Crystal  Space group  System  Theory  Remark  Result
SbSiSe3  R-3  (0001) surface, ending in 3 Se over Si, from the bulk band edges  r2SCAN+rVV10  -  valence band maximum below the vacuum level 5.10 eV
orthorhombic Ba₂BiInSe₅(100) surface  Cmc2₁  Ba₂BiInSe₅ termination above Ba₂BiInSe₅  r2SCAN+rVV10  -  occupied surface-state energy referenced to the valence band top 0.10 eV; average surface stress (fxx + fyy)/2 (positive in tension) 0.0 N/m
hexagonal La₃ZnAlS₇(101̄0) surface  P6₃  half a plane of Zn termination above S  r2SCAN meta-GGA  -  theoretical Eg(surface) 2.53 eV
orthorhombic Au(O₂)F  C222₁  -  r2SCAN+rVV10  -  E_f -0.36 eV atom⁻¹
monoclinic Cu₃Ga₃Te₄Se₂  C2  neutral Se vacancy (VSe), site 2a at 0 0.25 0, Se-rich  r2SCAN+rVV10  -  defect formation enthalpy ΔHf 2.81 eV
monoclinic Fe₂Co₃Ni₂  C2/m  -  r2SCAN meta-GGA  -  magnetic moment 1.78 Bohr magnetons per atom
monoclinic AgMo₆Te₆(201̄) surface  C2/m  Te termination above Te and Mo  r2SCAN+rVV10  -  E_cleav 23.2 meV/Å²; average surface stress (fxx + fyy)/2 (positive in tension) 0.1 N/m
monoclinic Y₂PtSn(001) surface  P2₁/m  Y termination above Sn  r2SCAN meta-GGA  -  work function φ 2.79 eV
rhombohedral ordered Mg₀.₂Cd₀.₈Te  R3m  Mg vacancy (VMg)  r2SCAN+rVV10 with HSE06 band edges  -  emission FWHM at 300 K for electron capture in charge state -1 0.36 eV
ZrO2  P21/c  Be migration by the interstitial mechanism, monoclinic, charge +2  r2SCAN meta-GGA  -  [0 0 1] migration barrier 0.57 eV; upper bound on the migration barrier in the (1 0 0) plane 0.75 eV; upper bound to the energy barrier for migration in three dimensions 2.86 eV
NiHfCl6  P-31c  -  HSE06 hybrid DFT  -  theoretical 1L band gap 4.58 eV
orthorhombic Sr₂TbAlSe₅  Cmc2₁  Si at the Al position (SiAl)  r2SCAN+rVV10 with HSE06 band edges  -  unpaired electron count at charge +1 0.00; unpaired electron count at charge 0 1; unpaired electron count at charge -1 0.00
orthorhombic ordered ZnTe₀.₈S₀.₂  Imm2  F at the S position (FS), in the growth that favours it most  r2SCAN+rVV10 with HSE06 band edges  -  formation energy ΔEf with the Fermi level at the center of the bandgap 1.22 eV
orthorhombic BaSi₂O₂N₂  Pbcn  La at the Ba position (LaBa)  r2SCAN with HSE06 band edges  further charges may be stable  unpaired electron count at charge +1 0.00; unpaired electron count at charge 0 1
wurtzite GaN  P63mc  P on N's site next to Sc on Ga's site  HSE06 hybrid DFT  -  complex binding energy ((P_N-Sc_Ga)[1+] formed from P_N[1+] + Sc_Ga[0], energy released on pairing) -0.16 eV; complex binding energy ((P_N-Sc_Ga)[0] formed from P_N[0] + Sc_Ga[0], energy released on pairing) -0.27 eV
diamond cubic Si  Fd-3m  Sn on Si's site next to a vacancy of Si  HSE06 hybrid DFT  at or just beyond a band edge in HSE06  (2+/1+) CTL above the VBM -0.02 eV; (2+/1+) CTL below the CBM 1.16 eV
ZnₓMg₁₋ₓAl₂O₄ (x = 0.875)  Fd3̄m  random-alloy phase  HSE06 hybrid DFT  -  theoretical SOC-corrected band gap 6.10 eV; theoretical Eg bowing factor 0.35 eV
trigonal CaZn₂F₆(101̄0) surface  P3̄1m  2 F termination above Zn, from the bulk band edges  HSE06 hybrid DFT  -  E_vac − E_CBM 2.07 eV
rhombohedral Zr₄O(0001) surface  R3̄  half a plane of O termination above 3 Zr and 3 Zr  r2SCAN meta-GGA  -  work function φ 4.02 eV
monoclinic ordered TiPtSn₀.₅Si₀.₅  Pm  Ti vacancy (VTi), site 1b at 0.63 0.5 0.88  r2SCAN with HSE06 band edges  -  (2+/1+) CTL above the VBM 0.27 eV; (2+/1+) CTL below the CBM 1.16 eV; (1+/0) CTL above the VBM 0.37 eV; donor ionization energy (1+/0) 1.06 eV; acceptor ionization energy (0/1−) 0.46 eV; (0/1−) CTL below the CBM 0.97 eV
podlesnoite (BaCa₂(CO₃)₂F₂)  -  (110) surface plane, O termination above C  r2SCAN meta-GGA  -  change in distance of the outermost O atoms from the slab midplane on relaxation -0.07 angstrom
BN  F-43m  N on B's site  r2SCAN with HSE06 band edges  -  (2+/1+) CTL above the VBM 1.53 eV; (2+/1+) CTL below the CBM 4.26 eV; (1+/0) CTL above the VBM 3.05 eV; donor ionization energy (1+/0) 2.75 eV; acceptor ionization energy (0/1−) 4.69 eV; (0/1−) CTL below the CBM 1.11 eV
orthorhombic IrSbS(010) surface  Pca2₁  S termination above Ir, from the bulk band edges  HSE06 hybrid DFT  -  valence band maximum below the vacuum level 6.14 eV
Fe3Co  I4/mmm  (100) surface, ending in Fe3Co over Fe3Co  r2SCAN meta-GGA  -  magnetic moment within the atomic spheres of the uppermost Fe atoms 3.00 μB; magnetic moment within the atomic spheres of the uppermost Co atoms 1.96 μB
orthorhombic ScNiB₄(100) surface  Pbam  B termination above ScNiB₂  r2SCAN meta-GGA  -  change in distance of the outermost B atoms from the slab midplane on relaxation -0.27 angstrom
tetragonal ScNiC₂(111) surface  P4/nmm  C termination above ScC  r2SCAN meta-GGA  -  average surface stress (fxx + fyy)/2 (positive in tension) 2.1 N/m
krieselite (Al₂GeO₄F₂)  -  Cr at the Al position (CrAl)  r2SCAN with HSE06 band edges  further charges may be stable  unpaired electron count at charge +2 1; unpaired electron count at charge +1 2; unpaired electron count at charge 0 3; unpaired electron count at charge -1 4
monoclinic Ba₂Ta₆O₁₅(TeO₃)₂(001) surface  C2/m  half a plane of O termination above Ba  r2SCAN meta-GGA  -  occupied surface-state energy referenced to the valence band top 0.12 eV; average surface stress (fxx + fyy)/2 (positive in tension) -0.7 N/m
WC-type niobium nitride(0001) surface  P6̄m2  half a plane of N termination above Nb  r2SCAN meta-GGA  -  surface energy per unit area 3.43 J/m2
tetragonal ordered Mg₀.₂Hg₀.₄Cd₀.₄Te(001) surface  I4̄m2  half a plane of Hg termination above Te and Hg and, on the other side, half a plane of Hg termination above Te and Cd  r2SCAN+rVV10  -  mean surface energy γ 0.23 J/m2; mean tensile surface stress τ (in-plane average) 0.3 N/m
tetragonal strontium titanate  -  migration of the Li interstitial, 1+ charge state  r2SCAN meta-GGA  -  3D migration barrier 0.72 eV
bixbyite yttrium oxide  -  pair made of Al at the Y position and Si at the Y position (AlY–SiY)  HSE06 hybrid DFT  -  complex binding energy (Fermi energy at mid-gap, energy released on pairing) 0.69 eV; complex binding energy (neutral pair from neutral constituents, energy released on pairing) 0.71 eV